DFT results

[DFT-LDA] ordered GeS0.5Se0.5 (No. 11), two-dimensional (2D) nanosheet, 2 layers: conduction band minimum below the vacuum level = 3.79 eV
[GGA-PBE] quartz (silica) (No. 154), (0001) face, 10.9 Å film: conduction band minimum below the vacuum level = 4.46 eV [lab value: SiO2 (amorphous): electron affinity 0.9 eV (298 K)]
[GGA-PBE] Pb4SnSeTe4 (No. 160), (11-20) face, 4.6 Å film: conduction band minimum below the vacuum level = 3.63 eV
[GGA-PBEsol] NaCl-type magnesium selenide, (110) face, 3.9 Å film: conduction band minimum below the vacuum level = 3.80 eV
[r2SCAN meta-GGA] GeSiO4 (Cmmm), (010) surface, 9.2 Å film: conduction band minimum below the vacuum level = 5.04 eV
[GGA-PBEsol] ordered GeS0.5Te0.5 (No. 8), (010) face, 4.0 Å film: conduction band minimum below the vacuum level = 3.94 eV
[GGA-PBE] Bi3SbTe6, two-dimensional (2D) nanosheet: conduction band minimum below the vacuum level = 4.46 eV
[HSE06@PBE] wurtzite cadmium telluride, (10-10) face, 15.9 Å film: conduction band minimum below the vacuum level = 3.80 eV [lab value: CdTe (F-43m): electron affinity 4.28 eV (p-type)]